Simulation summary

ZnTe (F-43m) with Li on 3.12% of the Zn sites (5.6×10²⁰ cm⁻³), periodic array of neutral dopants, at the undoped r2SCAN+rVV10 lattice, no spin-orbit coupling / TASK on r²SCAN geometries (remark: not checked against measurements) / number of free holes per dopant atom 1
BAs (F-43m) with Be on 3.12% of the B sites (1.1×10²¹ cm⁻³), periodic array of neutral dopants, at the undoped r2SCAN lattice, no spin-orbit coupling / HSE06 on r²SCAN geometries (remark: not checked against measurements) / number of free holes per dopant atom 1 / theoretical undoped host band gap 1.820 eV